Simulation summary

At the PBEsol+D3 level, MgTe3Zn2 [P3m1, trigonal] shows a calculated E_gap of 1.31 eV.

According to LDA, In2Zn [I4/mcm, tetragonal] has a calculated E_gap of 0.00 eV.